bimolecular gas-phase exchange MoO2I2 + Al(C2H5)3 → MoO2(C2H5)I + Al(C2H5)2I by transition-state theory with Eckart tunneling on ωB97M-V//ωB97X-D3(BJ) (remark: not checked against measurements; overstated, as the saddle lies below the reactants) -> common logarithm of the high-pressure limiting rate coefficient in cm³ molecule⁻¹ s⁻¹ at 100 °C -12.3, common logarithm of the high-pressure limiting rate coefficient in cm³ molecule⁻¹ s⁻¹ at 200 °C -13.2, common logarithm of the high-pressure limiting rate coefficient in cm³ molecule⁻¹ s⁻¹ at 300 °C -13.8, common logarithm of the high-pressure limiting rate coefficient in cm³ molecule⁻¹ s⁻¹ at 400 °C -14.2
gas-phase ligand exchange Ir(EtCp)(cod) + AlH3 → IrH(cod) + AlH2(EtCp), cod: 1,5-cyclooctadiene by transition-state theory with Eckart tunneling on r2SCAN-D4//ωB97X-D3(BJ) (remark: not checked against measurements; in ωB97M-V at 300 °C it's limited by the products' separation, so only an upper bound; one step's saddle wasn't found in DFT) -> common logarithm of the high-pressure limiting rate coefficient in cm³ molecule⁻¹ s⁻¹ at 100 °C -24.7, common logarithm of the high-pressure limiting rate coefficient in cm³ molecule⁻¹ s⁻¹ at 200 °C -20.7, common logarithm of the high-pressure limiting rate coefficient in cm³ molecule⁻¹ s⁻¹ at 300 °C -18.2, common logarithm of the high-pressure limiting rate coefficient in cm³ molecule⁻¹ s⁻¹ at 400 °C -16.4
the gas-phase ligand exchange GeCl4 + Ga(CH3)3 → GeCl3CH3 + Ga(CH3)2Cl by transition-state theory with Eckart tunneling on PBE0-D3(BJ)//ωB97X-D3(BJ) (remark: not checked against measurements) -> common logarithm of the high-pressure limiting rate coefficient in cm³ molecule⁻¹ s⁻¹ at 100 °C -25.4, common logarithm of the high-pressure limiting rate coefficient in cm³ molecule⁻¹ s⁻¹ at 200 °C -23.2, common logarithm of the high-pressure limiting rate coefficient in cm³ molecule⁻¹ s⁻¹ at 300 °C -21.7, common logarithm of the high-pressure limiting rate coefficient in cm³ molecule⁻¹ s⁻¹ at 400 °C -20.6
vapor-phase conversion of SiCl(CH3)3 and OH into SiCl(CH2)(CH3)2 and H2O by an abstraction mechanism by transition-state theory with Eckart tunneling on ωB97M-V//ωB97X-D3(BJ) -> common logarithm of the high-pressure limiting rate coefficient in cm³ molecule⁻¹ s⁻¹ at 100 °C -12.9, common logarithm of the high-pressure limiting rate coefficient in cm³ molecule⁻¹ s⁻¹ at 200 °C -12.8, common logarithm of the high-pressure limiting rate coefficient in cm³ molecule⁻¹ s⁻¹ at 300 °C -12.7, common logarithm of the high-pressure limiting rate coefficient in cm³ molecule⁻¹ s⁻¹ at 400 °C -12.6
Pt(CH3)2(CO)2 + SiF2 → Pt(SiF2CH3)(CH3)(CO)2 (insertion, gas phase) by transition-state theory with Eckart tunneling on r2SCAN-D4//ωB97X-D3(BJ) (remark: the same calculation in ωB97M-V missed its lab check on rates; may be far slower at low pressure) -> common logarithm of the high-pressure limiting rate coefficient in cm³ molecule⁻¹ s⁻¹ at 100 °C -12.6, common logarithm of the high-pressure limiting rate coefficient in cm³ molecule⁻¹ s⁻¹ at 200 °C -13.1, common logarithm of the high-pressure limiting rate coefficient in cm³ molecule⁻¹ s⁻¹ at 300 °C -13.4, common logarithm of the high-pressure limiting rate coefficient in cm³ molecule⁻¹ s⁻¹ at 400 °C -13.6
gas-phase reaction HfCl4 + CH3SH → Hf(CH3S)Cl3 + HCl by transition-state theory with Eckart tunneling on PW6B95-D3(BJ)//ωB97X-D3(BJ) (remark: the same calculation in ωB97M-V missed its lab check on rates) -> common logarithm of the high-pressure limiting rate coefficient in cm³ molecule⁻¹ s⁻¹ at 100 °C -22.1, common logarithm of the high-pressure limiting rate coefficient in cm³ molecule⁻¹ s⁻¹ at 200 °C -20.4, common logarithm of the high-pressure limiting rate coefficient in cm³ molecule⁻¹ s⁻¹ at 300 °C -19.2, common logarithm of the high-pressure limiting rate coefficient in cm³ molecule⁻¹ s⁻¹ at 400 °C -18.3
the gas-phase ligand exchange Ta(N(CH3)2)5 + AlH(CH3)2 → TaH(N(CH3)2)4 + Al(N(CH3)2)(CH3)2 by transition-state theory with Eckart tunneling on PW6B95-D3(BJ)//ωB97X-D3(BJ) (remark: not checked against measurements; in ωB97M-V at 300 °C it's limited by collisions, so only an upper bound; overstated, as the saddle lies below the reactants) -> common logarithm of the high-pressure limiting rate coefficient in cm³ molecule⁻¹ s⁻¹ at 100 °C -9.5, common logarithm of the high-pressure limiting rate coefficient in cm³ molecule⁻¹ s⁻¹ at 200 °C -9.5, common logarithm of the high-pressure limiting rate coefficient in cm³ molecule⁻¹ s⁻¹ at 300 °C -9.4, common logarithm of the high-pressure limiting rate coefficient in cm³ molecule⁻¹ s⁻¹ at 400 °C -9.4
gas-phase reaction RuOF3I + HI → RuOF2I2 + HF by transition-state theory with Eckart tunneling on PW6B95-D3(BJ)//ωB97X-D3(BJ) (remark: the same calculation in ωB97M-V missed its lab check on rates) -> common logarithm of the high-pressure limiting rate coefficient in cm³ molecule⁻¹ s⁻¹ at 100 °C -18.0, common logarithm of the high-pressure limiting rate coefficient in cm³ molecule⁻¹ s⁻¹ at 200 °C -17.2, common logarithm of the high-pressure limiting rate coefficient in cm³ molecule⁻¹ s⁻¹ at 300 °C -16.5, common logarithm of the high-pressure limiting rate coefficient in cm³ molecule⁻¹ s⁻¹ at 400 °C -16.1
gas-phase ligand exchange VOCl3 + Al(N(CH3)2)3 → VO(N(CH3)2)Cl2 + Al(N(CH3)2)2Cl by transition-state theory with Eckart tunneling on r2SCAN-D4//ωB97X-D3(BJ) (remark: not checked against measurements; one step's saddle wasn't found in DFT; overstated, as the saddle lies below the reactants) -> common logarithm of the high-pressure limiting rate coefficient in cm³ molecule⁻¹ s⁻¹ at 100 °C -11.1, common logarithm of the high-pressure limiting rate coefficient in cm³ molecule⁻¹ s⁻¹ at 200 °C -12.2, common logarithm of the high-pressure limiting rate coefficient in cm³ molecule⁻¹ s⁻¹ at 300 °C -12.9, common logarithm of the high-pressure limiting rate coefficient in cm³ molecule⁻¹ s⁻¹ at 400 °C -13.4
the gas-phase insertion B(CH3)3 + GeH2 → CH3B(CH3)GeH2CH3 by transition-state theory with Eckart tunneling on PBE0-D3(BJ)//ωB97X-D3(BJ) (remark: the same calculation in ωB97M-V missed its lab check on rates; overstated, as the saddle lies below the reactants; may be far slower at low pressure) -> common logarithm of the high-pressure limiting rate coefficient in cm³ molecule⁻¹ s⁻¹ at 100 °C -9.4, common logarithm of the high-pressure limiting rate coefficient in cm³ molecule⁻¹ s⁻¹ at 200 °C -9.4, common logarithm of the high-pressure limiting rate coefficient in cm³ molecule⁻¹ s⁻¹ at 300 °C -9.4, common logarithm of the high-pressure limiting rate coefficient in cm³ molecule⁻¹ s⁻¹ at 400 °C -9.7
gas-phase ligand exchange Pt(CH3)2(cod) + Al(CH3)2Cl ⟶ Pt(CH3)Cl(cod) + Al(CH3)3, cod: 1,5-cyclooctadiene by transition-state theory with Eckart tunneling on PW6B95-D3(BJ)//ωB97X-D3(BJ) (remark: not checked against measurements; part of the path wasn't followed, so the barrier may be higher; overstated, as the saddle lies below the reactants) -> common logarithm of the high-pressure limiting rate coefficient in cm³ molecule⁻¹ s⁻¹ at 100 °C -16.5, common logarithm of the high-pressure limiting rate coefficient in cm³ molecule⁻¹ s⁻¹ at 200 °C -16.0, common logarithm of the high-pressure limiting rate coefficient in cm³ molecule⁻¹ s⁻¹ at 300 °C -15.9, common logarithm of the high-pressure limiting rate coefficient in cm³ molecule⁻¹ s⁻¹ at 400 °C -15.9
gas-phase abstraction from Ga(C2H5)3 by atomic oxygen to form Ga(CH3CH)(C2H5)2 and OH by transition-state theory with Eckart tunneling on r2SCAN-D4//ωB97X-D3(BJ) (remark: in ωB97M-V at 300 °C it's limited by collisions, so only an upper bound; overstated, as the saddle lies below the reactants; the pair may be trapped as a complex) -> common logarithm of the high-pressure limiting rate coefficient in cm³ molecule⁻¹ s⁻¹ at 100 °C -9.2, common logarithm of the high-pressure limiting rate coefficient in cm³ molecule⁻¹ s⁻¹ at 200 °C -9.2, common logarithm of the high-pressure limiting rate coefficient in cm³ molecule⁻¹ s⁻¹ at 300 °C -9.1, common logarithm of the high-pressure limiting rate coefficient in cm³ molecule⁻¹ s⁻¹ at 400 °C -9.1